Computed values

1. Ta3ZnC2 (P63/mmc): r2SCAN meta-GGA electric field gradient V_zz at Zn -7.31 ×10²¹ V/m², asymmetry parameter η of the Zn EFG tensor 0.00, magnitude of the Zn quadrupole coupling constant 21.6 MHz, highest Zn NQR frequency 6.47 MHz, electric field gradient V_zz at C 0.33 ×10²¹ V/m², asymmetry parameter η of the C EFG tensor 0.00
2. Na4Al3CrP8O28 (P1): r²SCAN+U μ_Cr 2.40 μ_B
3. KLiSeO3·2H2O (P1): r2SCAN meta-GGA electron effective mass m* 1.40 m_0
4. SnSc6P2S3 (C2/m): r2SCAN meta-GGA Fermi-level DOS projected onto Sc 3d orbitals (per eV per Sc atom) 0.55, Fermi-level DOS projected onto Sn 5s orbitals (per eV per Sn atom) 0.003, Fermi-level DOS projected onto Sn 5p orbitals (per eV per Sn atom) 0.25, Fermi-level DOS projected onto P 3p orbitals (per eV per P atom) 0.058, Fermi-level DOS projected onto S 3p orbitals (per eV per S atom) 0.059